Crystal	Space group	System	Theory	Remark	Result
Hf2PdW	P4/mmm, #123	uniaxial [110] strain of +4.5%	BEEF-vdW	-	calculated energy gap 0.00 eV
ordered NaAuBaTe1.5Se0.5	P1, #1	-	HSE	doubtful: it includes the strain energy of another functional's geometry	excess enthalpy over a mechanical mixture of P2/c NaAuBaSe2 and P2/c NaAuBaTe2 4.727 meV/atom